CsFeF3 (P63/mmc) by PBE -> energy of formation -2.29 eV per atom
Cs4MnS4 (P2/m) by r2SCAN -> energy of formation -1.17 eV per atom
HfMnSb2 (P-3m1) by r2SCAN+rVV10 -> energy of formation -0.45 eV per atom
Hf3Bi (P-3m1) by r2SCAN+rVV10 -> energy of formation -0.01 eV per atom
C2NCl3 (P21/m) by r2SCAN+D4 -> energy of formation 0.10 eV per atom
LaNiAs (P63/mmc) by PBE -> energy of formation -1.08 eV per atom
NaCoF4 (P1) by r2SCAN+U -> energy of formation -2.43 eV per atom
Ag2RhSnSe4 (P2/m) by r2SCAN -> energy of formation -0.30 eV per atom
AlOF (Cmcm) by HSE06+D3 -> energy of formation -3.36 eV per atom
CuTaW2S6 (P63/mcm) by PBE -> energy of formation -0.77 eV per atom
lead fluoride (P-3m1) by PBE -> energy of formation -2.23 eV per atom [experiment: PbF2 (orthorhombic, Pnma): formation enthalpy -677 kJ/mol, or -2.34 eV/atom]
lithium tetrafluoroborate (Cmcm) by r2SCAN -> energy of formation -3.17 eV per atom [experiment: LiBF4 (P3121): formation enthalpy -1838.4 kJ/mol, or -3.1756 eV/atom (298 K)]